{"compound": "hcp Zn", "space_group": "P63/mmc", "expt.": "density 7.13 g/cm³ (at STP), a = 2.665, c = 4.947 Å (293 K)", "method": "DFT-PBEsol", "density [g/cm³]": 7.665, "lattice constant a [Å]": 2.621, "lattice constant c [Å]": 4.763}
{"compound": "AlIn2P2As", "space_group": "I-4m2, #119", "method": "PET-OMAD-S (machine-learned potential)", "shear modulus (Hill average) [GPa]": 30.61, "Young's modulus (Hill average) [GPa]": 79.60, "elastic constant C11 [GPa]": 115.4, "elastic constant C12 [GPa]": 31.54, "elastic constant C13 [GPa]": 52.72, "elastic constant C33 [GPa]": 92.29}
{"compound": "AlB2-type MgB2", "system": "ε_[0001] = -1.6%, uniaxial", "method": "DFT-r2SCAN", "resistivity times mean free path, ρλ (in the basal plane) [10⁻¹⁶ Ω m²]": 8.789, "resistivity times mean free path, ρλ (along c) [10⁻¹⁶ Ω m²]": 10.14, "energy relative to the unstrained cell [meV/atom]": 2.070, "uniaxial stress, positive in tension [GPa]": -4.789}
{"compound": "YScN2", "space_group": "P-4m2, #115", "system": "with the lattice vectors of YGaN2", "method": "PBE0", "calculated smallest direct gap [eV]": 3.881}
{"compound": "GaAl2PAs2", "space_group": "I-4m2", "method": "DFT-r2SCAN", "remark": "doubtful", "mean electron mass [m_e]": 0.34}
{"compound": "ScGaAl2N4", "space_group": "P4mm, #99", "method": "SCAN", "calculated band gap [eV]": 1.23}
{"compound": "ordered LiI0.25Br0.75", "space_group": "Pm-3m, #221", "method": "DFT-r2SCAN", "remark": "doubtful", "hole mass (harmonic mean over directions) [m_e]": 0.987}
{"compound": "Nb2SiAs", "space_group": "P6_3/mmc, #194", "method": "PET-OMAD-S (machine-learned potential)", "volume [Å³/atom]": 17.2}